wurtzite-phase AlN (0001) layer between two grounded Ti-terminated TiN (111) contacts, 8 cation planes thick, rock-salt TiN strained to fit the film, abrupt single-domain model, with 1/3 N removed for each outermost cation at its top interface, polarized toward the top interface by RPBE on r²SCAN+rVV10 geometries (remark: not checked against measurements; includes any change in the interface's reconstruction) => energy change from the stoichiometric interface (relative to N2 at 0 K, uncorrected) 3.14 eV per N removed